First-principles data

r2SCAN gives the 193Ir Mössbauer spectrum of Cs2IrO2F4 (space group C2/m) a quadrupole splitting (QS) at the Ir site of 8.97 mm/s, a Vzz at the Ir nucleus of 51.2 ×10²¹ V/m² and a quadrupole asymmetry parameter for iridium of 0.93.

r2SCAN+SOC gives B2Ca2CoFe (space group P-4m2, #115) a local orbital moment on Fe for spin quantisation along the c axis of 0.017 μ_B and an orbital contribution to the Fe magnetic moment with spins oriented along the a axis of 0.050 μ_B.

r2SCAN+rVV10 predicts that At2HgO2Sr2 (space group C2/m, #12) has a quadrupole asymmetry parameter for astatine of 0.04.

r2SCAN gives Au2PtZn6 (space group Fmmm, #69) a Vzz at the Pt nucleus of -12.2 ×10²¹ V/m², a quadrupole asymmetry parameter for platinum of 0.01, a Vzz at the Au nucleus of -14.9 ×10²¹ V/m², a quadrupole asymmetry parameter for gold of 0.14, a magnitude of the Au quadrupole coupling constant of 197 MHz and a highest pure quadrupole resonance frequency of gold of 98.7 MHz.

r2SCAN+rVV10 with HSE06 band edges predicts that cubic SrS(100)/orthorhombic PdSe2(001) has a conduction band lineup (film measured from the substrate) of 2.52 eV.

r2SCAN+rVV10 gives the 197Au Mössbauer spectrum of AsAuBaSn2 (space group Cmcm, #63) a quadrupole splitting (QS) at the Au site of 1.69 mm/s, a Vzz at the Au nucleus of 15.0 ×10²¹ V/m² and a quadrupole asymmetry parameter for gold of 0.61.

r2SCAN shifted to the HSE06 gap predicts that Ag2F9K3Zn (space group C2/m, #12) has an optical absorption coefficient for vertical transitions at a wavelength of 589 nm of 14 per μm.

HSE06 gives CrCu2O4 (space group Fd-3m, #227) a calculated E_gap of 1.1 eV.